Calculated properties

An O atom (bonded to 1 In, 1 Ga and 2 Zn; 3.17 Å from the defect) at interstitial H (charge -1; as H on metal; nearest metals In at 1.9 Å, In at 2.0 Å, Zn at 2.3 Å, Zn at 2.8 Å and In at 3.2 Å) in amorphous In-Ga-Zn oxide (In:Ga:Zn = 3:1:2) was studied in DFT (r2SCAN) (remark: such values missed their lab check; a learned potential made the glass; usually not the lowest form at this charge; the sign means little, as η is near 1), where its ¹⁷O NMR quadrupolar coupling parameter C_Q equals -2.17 MHz and its quadrupole asymmetry parameter η equals 0.97.
Within HSE06-D3(BJ) on r2SCAN+rVV10 geometries, one selenium atom on free-standing monolayer hexagonal BN with a B monovacancy whose 3 surrounding atoms are replaced by O (remark: barely checked against measurements) is found to have an energy required to remove the atom from its most stable site to the free-atom state of 0.52 eV and a relative stability vs an adatom on the pristine sheet at the deepest site (negative = more stable) of -0.04 eV.